DFT results

compound  symmetry  method  remark  heat of formation [eV per atom]
K2NaBi  P63/mmc  LDA  doubtful: it includes the strain energy of another functional's geometry  -0.44